Computed values

compound & space group & case & method & remark & apparent carrier density 1/(e·abs(⟨RH⟩)) at 295 K [×10²² cm⁻³] & Hall mobility per nanometre of carrier mean free path (T = 295 K) [cm² V⁻¹ s⁻¹] \\
\hline
yttrium nickel borocarbide & I4/mmm, #139 & r2SCAN structure & r²SCAN + Boltzmann transport with a constant mean free path & this method missed its lab check & 2.51 & 2.52 \\
NiB & Cmcm & r2SCAN structure, axes a < c < b & PBEsol + Boltzmann transport with a constant mean free path & the same calculation in r2SCAN missed its lab check & 3.93 & 1.44 \\
NaPt3B & P6/mmm, #191 & r2SCAN structure & r²SCAN + Boltzmann transport with a constant mean free path & this method missed its lab check; the bands' parts of the mean Hall coefficient nearly cancel, so unequal scattering could change even its sign & 14.8 & 0.316 \\
TaNiTe2 & Pmna, #53 & r2SCAN structure, axes c < b < a & r²SCAN + spin-orbit coupling + Boltzmann transport with a constant mean free path & the same calculation in r2SCAN missed its lab check; without dispersion, so weakly bound layers or chains may lie too far apart; so anisotropic that a polycrystal's value can lie far from the mean & 2.31 & 0.645 \\
Na2HgPb & Cmcm, #63 & r2SCAN structure, axes c < b < a & r²SCAN + Boltzmann transport with a constant mean free path & this method missed its lab check; so anisotropic that a polycrystal's value can lie far from the mean & 0.120 & 9.24 \\
Ti2Ni2In & P42/mnm, #136 & r2SCAN structure & r²SCAN + spin-orbit coupling + Boltzmann transport with a constant mean free path & the same calculation in r2SCAN missed its lab check; so anisotropic that a polycrystal's value can lie far from the mean & 1.22 & 3.12 \\
LuB2C & Pbam & r2SCAN structure, axes c < a < b & r²SCAN + Boltzmann transport with a constant mean free path & this method missed its lab check; the bands' parts of the mean Hall coefficient nearly cancel, so unequal scattering could change even its sign; so anisotropic that a polycrystal's value can lie far from the mean & 54.8 & 0.0625 \\
fluorite-type lutetium dihydride & - & r2SCAN structure & r²SCAN + spin-orbit coupling + Boltzmann transport with a constant mean free path & the same calculation in r2SCAN missed its lab check & 45.0 & 0.0996 \\